We ran transition-state theory on HSE06-D3(BJ)//r2SCAN+rVV10 on the reaction butanal → C4H8O(CH3)* (in which the surface's Si-C bond parts, with what it took from the surface in brackets) on methyl-terminated amorphous SiO2 with residual OH (2.8 Si-CH3 and 1.4 OH per nm²), a model of SiOCH (1.45 nm² cell, gas at 10 Pa) (remark: r2SCAN+rVV10 missed its lab check on sticking probabilities; one patch of a glass that a learned potential made; the slab may have a lower form; with estimated vibrations) and found that its base-10 logarithm of the unimolecular rate constant from the adsorbed state in s⁻¹ at 250 °C is -15.2.